Simulation summary

PBE0-D3(BJ) gives gaseous AlMe3(NMe3) an Al-C bond distance, center to ligand of 1.983 angstrom, an Al-N bond distance, center to ligand of 2.093 angstrom, a central Al atomic charge from intrinsic atomic orbitals of 1.04 e and a net Bader charge on the Al center of 2.35 e.
PBE0-D3(BJ) predicts that gaseous AlMe2(dmae) (dmae: 2-dimethylaminoethoxo) has an Al-C bond distance, center to ligand of 1.970 angstrom, an Al-O bond distance, center to ligand of 1.760 angstrom, an Al-N bond distance, center to ligand of 2.079 angstrom, a central Al atomic charge from intrinsic atomic orbitals of 1.17 e and a net Bader charge on the Al center of 2.40 e.
ωB97X-D3(BJ) predicts that the product complex of the gas-phase ligand exchange ScCp3 + Al(CH3)3 → Sc(CH3)Cp2 + Al(CH3)2Cp (singlet) has an Al-C bond distance (bond that forms during the reaction) of 2.04 angstrom and a Mayer bond index of the Al-C bond that the reaction creates of 1.07.
ωB97X-D3(BJ) predicts that the transition state of the gas-phase reaction Al(CH3CH(CH3)O)(CH3)2 + Si(OCH3)(OSiH3)3 → Al(CH3CH(CH3)O)(CH3O)(CH3) + Si(CH3)(OSiH3)3 (singlet path; second reactant: a molecular model of a methoxy group; surface modeled: silica) has a d(Al–C) of the breaking bond of 2.17 angstrom, a Mayer bond index of the breaking Al···C bond of 0.45, a d(Si–O) of the breaking bond of 1.82 angstrom, a Mayer bond index of the breaking Si···O bond of 0.67, a distance between the Al and O atoms of the bond being made of 1.80 angstrom and a MBO(Al···O) for the bond being formed of 0.70.
ωB97X-D3(BJ) predicts that the gas-phase ligand exchange AlH(CH3)2 + BCl3 → AlH(CH3)Cl + BCl2CH3 has a reacting Al-C bond length in reactant 1 of 1.95 angstrom, an Al–C Mayer bond order in the first reactant (reacting bond) of 1.06, a q(Al) (Hirshfeld, reactant 1) of 0.55 e, a r(B-Cl) for the reacting bond of reactant 2 of 1.74 angstrom, a Mayer bond index for the B-Cl bond that reacts in the second reactant of 1.33 and a Hirshfeld atomic charge q(B) in the second reactant of 0.16 e.
ωB97X-D3(BJ) predicts that the silyl-transfer reaction Al(CH₃)₂Cl + Si₂H₆ → Al(SiH₃)(CH₃)Cl + SiH₃CH₃ in the gas phase has a reacting Al-C bond length in reactant 1 of 1.94 angstrom, an Al–C Mayer bond order in the first reactant (reacting bond) of 1.10, a q(Al) (Hirshfeld, reactant 1) of 0.58 e, an interatomic distance of the second reactant's Si–Si bond involved in the reaction of 2.33 angstrom, a Mayer bond index of the reacting Si–Si bond of the second reactant of 0.95 and a q(Si) (Hirshfeld, reacting atom of reactant 2) of 0.2 e.
ωB97X-D3(BJ) predicts that the transition state of the gas-phase ligand exchange Si(CH3)3(N(CH3)2) + AlCl3 → SiCl(CH3)2(N(CH3)2) + Al(CH3)Cl2 (singlet-state reaction) has a distance between the Al and C atoms of the bond being made of 1.98 angstrom and a MBO(Al···C) for the bond being formed of 0.92.
ωB97X-D3(BJ) gives gaseous AlMe(NMe3) (name: methyl(trimethylamine)aluminium) an Al–C distance (center to ligand) of 2.015 angstrom, a R_Al–N of 2.244 angstrom and an angle C-Al-N of 93 degrees.
ωB97X-D3(BJ) predicts that an intermediate of the gas-phase ligand exchange Ni(CH2CHCH2)Cp + AlH3 → NiHCp + AlH2(CH2CHCH2) (total spin 0, having both the existing and the new bonds) has an Al-C bond distance (bond that forms during the reaction) of 2.01 angstrom and a Mayer bond index of the Al-C bond that the reaction creates of 0.91.
PBE0-D3(BJ) predicts that gaseous Al(nPr)3 has an Al-C bond distance, center to ligand of 1.971 angstrom, a central Al atomic charge from intrinsic atomic orbitals of 1.08 e and a net Bader charge on the Al center of 2.27 e.
PBE0-D3(BJ) predicts that gaseous [AlMe2(OH)]2 has an Al-C bond distance, center to ligand of 1.954 angstrom, an Al-O bond distance, center to ligand of 1.864 angstrom, a central Al atomic charge from intrinsic atomic orbitals of 1.25 e, a net Bader charge on the Al center of 2.41 e and a r(M···M) between the two central atoms of 2.822 angstrom.
ωB97X-D3(BJ) gives a ligand-transfer intermediate in the gas-phase reaction Rh(CH₂CHCH₂)(CO)₂ + AlCl₃ → RhCl(CO)₂ + Al(CH₂CHCH₂)Cl₂ (total spin 0, having both the existing and the new bonds) an Al-C bond distance (bond that forms during the reaction) of 1.99 angstrom and a Mayer bond index of the Al-C bond that the reaction creates of 0.94.
PBE0-D3(BJ) predicts that gaseous AlMeCl2(PH3) has an Al-C bond distance, center to ligand of 1.939 angstrom, an Al-Cl bond distance, center to ligand of 2.130 angstrom, an Al-P bond distance, center to ligand of 2.517 angstrom, a central Al atomic charge from intrinsic atomic orbitals of 0.91 e and a net Bader charge on the Al center of 2.36 e.
ωB97X-D3(BJ) predicts that an intermediate of the gas-phase ligand exchange InCp + AlCl3 → InCl + AlCpCl2 (singlet, with both the old and the new bonds) has an Al-C bond distance (bond that forms during the reaction) of 2.01 angstrom and a Mayer bond index of the Al-C bond that the reaction creates of 1.07.
ωB97X-D3(BJ) gives gaseous Al(iBu)Cl2⁻ (doublet, anion of: dichloro(isobutyl)aluminium) an Al–C distance (center to ligand) of 2.001 angstrom, an Al–Cl distance (center to ligand) of 2.219 angstrom, a C-Al-Cl bond angle (min.) of 108 degrees, a maximum bond angle θ(C-Al-Cl) of 109 degrees and an angle subtended at Al by two Cl atoms of 106 degrees.
ωB97X-D3(BJ) gives the transition state of the gas-phase ligand exchange WH2Cp2 + AlH3 → WH3Cp + AlH2Cp (2-step reaction in the singlet state, step 1) an Al-C bond distance (bond that forms during the reaction) of 2.08 angstrom and a Mayer bond index of the Al-C bond that the reaction creates of 0.64.